Simulation summary

tetragonal Nb4WSi3 (I4/mcm, #140) by r2SCAN meta-GGA -> shear modulus 130 GPa, Young's modulus 326 GPa
tetragonal NbVO5 (P4/n, #85) by SCAN -> net moment 0.00 μB/atom
cubic Ag7PSe6 (P2_13, #198) by r2SCAN meta-GGA -> shear modulus 13 GPa, Young's modulus 36 GPa
rhombohedral Ni5Ir2Al5Si3 (R3m, #160), treated as non-magnetic by r2SCAN meta-GGA -> energy of formation -0.64 eV/atom